Simulation summary

## LiCuO [I4/mmm]
an optimally tuned hybrid (PBE-based) results
short-range HFX fraction α$_{SR}$ (tuned): 25.3 %
Wannier spread Ω of the orbital used for tuning: 1.04 Å²

## CdHgMg$_{2}$Se$_{4}$ [#121]
an optimally tuned hybrid (PBE-based) results
short-range HFX fraction α$_{SR}$ (tuned): 35.8 %
Wannier spread Ω of the orbital used for tuning: 2.83 Å²

## Mg$_{4}$Bi$_{2}$O$_{9}$ [#165]
an optimally tuned hybrid (PBE-based) results
short-range HFX fraction α$_{SR}$ (tuned): 25.1 %
Wannier spread Ω of the orbital used for tuning: 0.95 Å²

## Al$_{2}$TeS$_{2}$ [#109]
an optimally tuned hybrid (PBE-based) results
short-range HFX fraction α$_{SR}$ (tuned): 40.0 %
Wannier spread Ω of the orbital used for tuning: 2.94 Å²

## zinc-blende CdS [F-43m]
an optimally tuned hybrid (PBE-based) results
short-range HFX fraction α$_{SR}$ (tuned): 29.7 %
Wannier spread Ω of the orbital used for tuning: 2.89 Å²

## kesterite-type copper magnesium tin selenide
an optimally tuned hybrid (PBE-based) results
short-range HFX fraction α$_{SR}$ (tuned): 24.6 %
Wannier spread Ω of the orbital used for tuning: 4.75 Å²

## pyrite-type zinc diselenide
an optimally tuned hybrid (PBE-based) results
short-range HFX fraction α$_{SR}$ (tuned): 27.0 %
Wannier spread Ω of the orbital used for tuning: 3.11 Å²

## NbCuO$_{3}$ [#5]
an optimally tuned hybrid (PBE-based) results
short-range HFX fraction α$_{SR}$ (tuned): 32.0 %
Wannier spread Ω of the orbital used for tuning: 0.87 Å²

## Lu$_{4}$Te$_{4}$O$_{26}$S$_{4}$ [#2]
an optimally tuned hybrid (PBE-based) results
short-range HFX fraction α$_{SR}$ (tuned): 28.1 %
Wannier spread Ω of the orbital used for tuning: 1.12 Å²

## TaAg$_{3}$Te$_{4}$ [#215]
an optimally tuned hybrid (PBE-based) results
short-range HFX fraction α$_{SR}$ (tuned): 25.8 %
Wannier spread Ω of the orbital used for tuning: 3.42 Å²

## Ba2PtO3 [Immm]
an optimally tuned hybrid (PBE-based) results
short-range HFX fraction α$_{SR}$ (tuned): 21.0 %
Wannier spread Ω of the orbital used for tuning: 1.62 Å²

## SnZnAg$_{2}$Te$_{4}$ [#82]
an optimally tuned hybrid (PBE-based) results
short-range HFX fraction α$_{SR}$ (tuned): 31.1 %
Wannier spread Ω of the orbital used for tuning: 3.18 Å²